amorphous SiO₂ with an OH coverage of 4.1 nm⁻², etch step (*O)3SiF + H2O(g) → (*O)2SiF(OH) + *OH (H2O breaking the Si-O back bond), starting geometry around one Si atom: Si-F bond of 1.59 Å, Si-O bonds of 1.60, 1.63 and 1.63 Å, in a cell of 1.45 nm² | r2SCAN+rVV10 (remark: one patch of a glass that a learned potential made; one site of one small amorphous model; the reference surface relaxed to a lower form; the surface is metastable, as it has a lower form) | Bader charge of the reacting Si atom at the transition state: 3.33 e | Bader charge of the reacting H atom at the transition state: 0.66 e
a-Si₃N₄ with 4.3 NH₂/nm² and 4.3 NH/nm², reaction [C5HF6O2]* + MoCl5 → Cl* + [C5HF6O2]MoCl4 at a full inhibitor layer of hexafluoroacetylacetone (enol) (bound by Hhfac + NH2* → C5HO2F6* + NH3; 1.7 per nm²), 1.16 nm² supercell | r2SCAN+rVV10 (remark: one patch of a glass that a learned potential made; the slab has a lower form) | Bader charge of the reacting Si atom at the transition state: 3.02 e | Bader charge of the reacting O atom at the transition state: -1.23 e | Bader charge of the reacting Mo atom at the transition state: 2.12 e | Bader charge of the reacting Cl atom at the transition state: -0.54 e